Calculated properties

Formula  Space group  Case  Theory  Remark  Result
CN(ads) on Ir(111)  -  -  rev-vdW-DF2  this method missed its lab check  E<sub>f</sub> [CH<sub>4</sub>(g)/NH<sub>3</sub>(g)/H<sub>2</sub>(g) reference] 2.40 eV
gaseous Sb(vinyl)⁺  -  doublet, cation of: vinylantimony  ωB97X-D3(BJ)  -  ZPE 1.126 eV; harmonic wavenumber of the lowest-frequency vibration 250 cm^-1; highest harmonic frequency ω<sub>max</sub> 3240 cm^-1
amorphous In-Zn-O with In:Zn = 1:1  -  O atom (neighbours Zn at 1.91 Å (which has 4 O), Zn at 1.93 Å (3 O), In at 2.19 Å (5 O), In at 2.41 Å (6 O); 3.43 Å from the defect) at an O vacancy (charge +2; the missing O was bonded to 2 In and 1 Zn; nearest metals In at 2.0 Å, In at 2.1 Å, Zn at 2.8 Å, Zn at 3.3 Å and Zn at 3.5 Å), 1 eV broadening, energy scale calibrated to ZnO's measured peak  LAK with a full core hole on r2SCAN geometries  not checked against measurements; a learned potential made the glass  cross section at the 1st of 4 maxima in the O K-edge NEXAFS spectrum 1.13 Mb; O K-edge XAS intensity at the top of peak 2 of 4 (as a cross section) 0.60 Mb; peak absorption cross section σ<sub>peak</sub> at the oxygen K edge (3rd peak out of 4) 0.40 Mb; σ<sub>peak</sub> (O K-edge, peak 4 of 4) 0.38 Mb
wurtzite AlN alloyed with Zn and Hf at 8.33% and 8.33% of the cation sites, respectively  -  (0001) film at +1% biaxial strain, one quasi-random Al40Zn4Hf4N48 cell, single domain  r2SCAN  the same calculation in r2SCAN+rVV10 missed its lab check  piezoelectric strain coefficient d<sub>33</sub>,f of a clamped thin film, normal to the film plane 6.43 pm/V
wurtzite GaN alloyed with Zn and Ti at 16.7% and 16.7% of the cation sites, respectively  -  (0001) film at 0% biaxial strain, one quasi-random Ga32Zn8Ti8N48 cell  LDA  the same calculation in r2SCAN+rVV10 missed its lab check  in-plane optical dielectric constant (perpendicular to c) 6.66; high-frequency relative permittivity ε<sub>∞</sub> along c 6.97
adatom on Cu(111)  -  added Cu atom (originally bonded to 3 Cu) carrying 2 Cl, 1.37 nm² cell  r2SCAN+rVV10  -  Bader atomic charge of Cu 0.55 e; total ligand charge from Bader analysis -1.08 e; outward relaxation of the Cu atom 0.23 Å; smallest bond length linking the copper atom to the surface 2.48 Å; no. of Cu-surface bonds left 2
the aqueous cleavage of the Sn-O bond of Sn(OH)3-OSn(OH)3 (a cluster model of SnO2) by water  -  no further explicit waters, etchant at 1 mol/L, hydrolysis  PBE0-D3(BJ)/SMD//B3LYP-D4  this method missed its lab check; the metal has fewer neighbors than in many solids, so may react far more easily than its film; the metal may hold too few waters; ωB97M-V's barriers on metals are below measured ones; forms with a further bridge, which can be much lower, were left out  Gibbs free energy of activation ΔG‡ at 25 °C for the greatest climb from the reactants or any previously reached minimum 32.7 kJ mol⁻¹; log10 of the Eyring rate constant per bond (s⁻¹) in pure water at 25 °C 7.1
zinc-blende GaAs  F-43m  O on As's site next to interstitial H, charge +2, atom: Ga with 1 O at 2.05 Å and 3 As at 2.42 to 2.50 Å, 2.1 Å from the defect  PBEsol ΔSCF on r2SCAN geometries  such values missed their lab check, which had only other elements; one k-point can split like atoms by about 0.3 eV  E<sub>B</sub>(Ga 2p) − E<sub>B</sub>(Ga 2p, perfect crystal) 0.79 eV